HSE06 predicts that a cubic InSb(110)/cubic CdTe(110) stack has a valence band offset (film relative to the substrate) of 0.76 eV. As measured, the interface of InSb with CdTe has a valence band offset of 0.87 eV (InSb's edge is the higher). r2SCAN+rVV10 with HSE06 band edges gives a trigonal Ge2Sb2Te5(0001)/monoclinic HfZrO4(001) [ferroelectric hafnia (100)] stack a valence band offset (film relative to the substrate) of 3.89 eV and a conduction band offset (film relative to the substrate) of -1.50 eV. r2SCAN+rVV10 with HSE06 band edges gives Pm-3m BaSnO3(110) on P61 In2Se3(10-10) a valence band offset (film relative to the substrate) of -1.78 eV and a conduction band offset (film relative to the substrate) of -1.07 eV. r2SCAN+rVV10 with HSE06 band edges gives a cubic CdS(100)/orthorhombic OsP2(101) stack a valence band offset (film relative to the substrate) of -1.01 eV and a conduction band offset (film relative to the substrate) of -0.28 eV. r2SCAN+rVV10 with dielectric-dependent hybrid r2SCAN band edges gives I-42d CdGeAs2(100) on F-43m InP(100), fit 2 (remark: not checked against measurements) a valence band offset (film relative to the substrate) of 0.52 eV and a conduction band offset (film relative to the substrate) of -0.56 eV. r2SCAN+rVV10 with HSE06 band edges gives a tetragonal NbO2(100)/orthorhombic PbZrO3(011) stack a valence band offset (film relative to the substrate) of 2.07 eV and a conduction band offset (film relative to the substrate) of 0.06 eV. r2SCAN+rVV10 with HSE06 band edges gives a tetragonal AlGaAs2(100) [zincblende (110)]/orthorhombic GdScO3(001) stack (remark: 4f levels left out) a valence band offset (film relative to the substrate) of 2.76 eV and a conduction band offset (film relative to the substrate) of -1.77 eV. r2SCAN+rVV10 with HSE06 band edges gives R-3m LiRhO2(10-14) on Pca21 PtGeSe(010) a valence band offset (film relative to the substrate) of -0.68 eV and a conduction band offset (film relative to the substrate) of 1.81 eV. r2SCAN+rVV10 with HSE06 band edges gives an orthorhombic Sb2S3(101)/tetragonal PbTiO3(100) stack a valence band offset (film relative to the substrate) of 1.01 eV and a conduction band offset (film relative to the substrate) of -0.06 eV. r2SCAN+rVV10 with HSE06 band edges predicts that Pnma Cs2S(001) on P4/nmm SrTiN2(001) has a valence band offset (film relative to the substrate) of -0.89 eV and a conduction band offset (film relative to the substrate) of 0.41 eV. r2SCAN+rVV10 with dielectric-dependent hybrid r2SCAN band edges predicts that a tetragonal ZnSiAs2(110)/tetragonal AlInP2(112) [zincblende (110)] stack, coincidence cell 3 (remark: not checked against measurements) has a valence band offset (film relative to the substrate) of 0.59 eV and a conduction band offset (film relative to the substrate) of -0.01 eV. r2SCAN+rVV10 with HSE06 band edges gives an orthorhombic Mg2PN3(100)/rhombohedral GeTe(11-20) stack a valence band offset (film relative to the substrate) of -1.25 eV and a conduction band offset (film relative to the substrate) of 3.20 eV. r2SCAN+rVV10 with HSE06 band edges predicts that Pnma NdBO3(100) on R-3c CaCO3(10-14) (remark: 4f levels left out) has a valence band offset (film relative to the substrate) of 0.41 eV and a conduction band offset (film relative to the substrate) of -0.30 eV. r2SCAN+rVV10 with HSE06 band edges gives Pnma MoO3(100) on F-43m ZnSe(110) a valence band offset (film relative to the substrate) of -2.97 eV and a conduction band offset (film relative to the substrate) of -2.11 eV. r2SCAN+rVV10 with dielectric-dependent hybrid r2SCAN band edges predicts that a cubic Ge(110)/tetragonal AlInP2(100) [zincblende (110)] stack, coincidence cell 3 (remark: this method missed its lab check) has a valence band offset (film relative to the substrate) of 1.34 eV and a conduction band offset (film relative to the substrate) of -0.42 eV. r2SCAN+rVV10 with HSE06 band edges predicts that a cubic PbS(100)/orthorhombic BaTiO3(100) stack has a valence band offset (film relative to the substrate) of 2.81 eV. r2SCAN+rVV10 with HSE06 band edges predicts that a trigonal Hf2N2S(01-11)/orthorhombic Ba2PdF6(111) stack has a valence band offset (film relative to the substrate) of 2.64 eV and a conduction band offset (film relative to the substrate) of 0.36 eV. r2SCAN+rVV10 with HSE06 band edges predicts that a cubic RbHgF3(110)/monoclinic SrNb2O6(010) stack has a valence band offset (film relative to the substrate) of 0.33 eV and a conduction band offset (film relative to the substrate) of -1.96 eV. r2SCAN+rVV10 with HSE06 band edges gives a tetragonal ZnIn2Se4(100)/rhombohedral BaTiO3(11-20) stack a valence band offset (film relative to the substrate) of 1.72 eV and a conduction band offset (film relative to the substrate) of -0.13 eV. r2SCAN+rVV10 with HSE06 band edges predicts that I4/mmm Cs2HgO2(110) on F-43m ZnSe(110) has a valence band offset (film relative to the substrate) of -0.93 eV and a conduction band offset (film relative to the substrate) of 0.14 eV. r2SCAN+rVV10 with HSE06 band edges gives a SiO2(101) (P4_12_12)/hexagonal MoSe2(0001) stack a valence band offset (film relative to the substrate) of -4.24 eV and a conduction band offset (film relative to the substrate) of 1.91 eV. r2SCAN+rVV10 with HSE06 band edges gives a tetragonal GeO2(100)/tetragonal PbClF(001) stack a valence band offset (film relative to the substrate) of -1.37 eV. r2SCAN+rVV10 with HSE06 band edges predicts that P63/mmc Al5C3N(0001) on Fd-3m Ge(100) has a valence band offset (film relative to the substrate) of -1.59 eV and a conduction band offset (film relative to the substrate) of 0.04 eV. r2SCAN+rVV10 with HSE06 band edges predicts that a monoclinic Ca3WO6(10-1)/trigonal Ge3N4(10-10) stack has a valence band offset (film relative to the substrate) of -2.18 eV and a conduction band offset (film relative to the substrate) of -1.38 eV.